Q: What does r2SCAN give for the H_i-Ta_W complex in 2H-tungsten diselenide (2H polytype, at the measured lattice, charge 0, atom: Se with 2 W at 2.54 Å and 1 Ta at 2.55 Å, 2.5 Å from the defect)?
A: The Bader charge of Se (ground state) is -0.62 e and the change in the Bader charge of Se (from the perfect crystal) is -0.08 e.